Computed values

According to r²SCAN+rVV10, monoclinic (P21/c) HfO2 with Sc on 12.5% of the cation sites and compensating vacancies on 3.12% of the O sites (clamped to the polar phase's (001) plane at +2% biaxial strain, in its own lowest orientation, one quasi-random Hf28Sc4O62 cell) has an average bond length of Hf of 2.118 angstrom.